First-principles data

According to r2SCAN, KLu2F7 (Cmmm) has an E_f of -4.12 eV per atom.